DFT results

According to r²SCAN, Ba2CaPd3O6 [Fmmm] has a mean atoms-in-molecules (AIM) charge on Ba of 1.61 e, a mean atoms-in-molecules (AIM) charge on Ca of 1.51 e, a mean atoms-in-molecules (AIM) charge on Pd of 0.68 e and a mean atoms-in-molecules (AIM) charge on O of -1.13 e.